Within r2SCAN meta-GGA, Sc3AsP2 in Pnma is found to have a real relative permittivity (n² − k²) at 633 nm of 8.2 and an imaginary dielectric function ε2(633 nm) of 14.